First-principles data

1. monoclinic Mo3PtSe3STe4 [#8]: HSE06 (remark: doubtful: it includes the strain energy of another functional's geometry) ΔH_mix relative to Mo3PtS4Te4 (R3m) and Mo3PtSe4Te4 (R3m) 2.584 meV per atom